amorphous In-Ga-Zn-O (In:Ga:Zn = 4:2:3), O atom (bonded to 2 In and 2 Zn; 3.63 Å from the defect) at interstitial H (charge -1; as a hydroxyl; nearest metals In at 2.6 Å, In at 2.8 Å, Zn at 2.8 Å, In at 2.9 Å and Zn at 3.0 Å)
functional: r²SCAN
remark: such values missed their lab check; a learned potential made the glass; it may ionize in a larger cell; metals trap two of the electrons, and in HSE06 such forms are almost never as stable as charge +1; the sign means little, as η is near 1
¹⁷O C_Q: 2.64 MHz
electric-field-gradient (EFG) asymmetry η: 0.94

amorphous InGaZnO4, O atom (of a hydroxyl; neighbours Ga at 1.84 Å (which has 4 O), In at 2.12 Å (5 O); H at 1.042 Å; 1.04 Å from the defect) at interstitial H (charge +1; as a hydroxyl; nearest metals Ga at 2.3 Å, In at 2.7 Å, In at 2.8 Å, Ga at 2.8 Å and In at 3.0 Å)
functional: LAK on r²SCAN geometries
remark: such values missed their lab check; a learned potential made the glass
¹⁷O C_Q: 5.45 MHz
electric-field-gradient (EFG) asymmetry η: 0.15

a-GaZnO (Ga:Zn = 1:5), O atom (bonded to 2 Ga and 1 Zn; 2.87 Å from the defect) at interstitial H (charge -1; as H on metal; nearest metals Zn at 1.6 Å, Zn at 1.8 Å, Zn at 1.9 Å, Zn at 3.3 Å and Zn at 3.4 Å)
functional: LAK on r²SCAN geometries
remark: such values missed their lab check; a learned potential made the glass; usually not the lowest form at this charge; the sign means little, as η is near 1
¹⁷O C_Q: -4.31 MHz

amorphous In-Ga-Zn-O (In:Ga:Zn = 3:1:2), O atom (bonded to 2 In and 1 Ga; 3.36 Å from the defect) at an O vacancy (charge 0; the missing O was bonded to 1 In, 1 Ga and 2 Zn; nearest metals In at 1.4 Å, Zn at 1.8 Å, Zn at 2.6 Å, Ga at 3.0 Å and Ga at 3.6 Å)
functional: HSE06 on r²SCAN geometries
remark: such values missed their lab check; a learned potential made the glass
¹⁷O C_Q: 5.45 MHz